In2Ga2P2SbAs (Pm) / r²SCAN+D3(BJ) (remark: doubtful: it includes the strain energy of another functional's geometry) / enthalpy of mixing ΔH_mix from the Pmc21 end members InGaPSb and InGaPAs: 12.25 meV atom⁻¹